DFT results

Rb4Ti2NH2OF15 in P1 | r2SCAN | energy above the convex hull of competing phases 19 meV per atom
MgNiGe3As4 in P-1 | r²SCAN+rVV10 | energy above the convex hull of competing phases 62 meV per atom